r2SCAN+D3(BJ) run on La4Se3OAt4 in No. 8 finished: average distance from the O site to its 4 nearest neighbors = 2.700 Å
DFT-HSE06 run on MgCu2SiOTe3 in No. 8 finished: average distance from the O site to its 4 nearest neighbors = 2.055 Å
DFT-r2SCAN run on Cu2MnSnOSe3 in No. 8 finished: average distance from the O site to its 4 nearest neighbors = 2.060 Å